[r2SCAN meta-GGA] 2H-WSe2, complex formed by phosphorus at the selenium position and a tungsten-site vacancy (PSe–VW), 2H, expt. lattice constants, q = -1, Cs defect symmetry (remark: the ground state's spin is unsure): P–Se bond length at the defect = 2.329 Å, total spin moment m_spin = 2 Bohr magnetons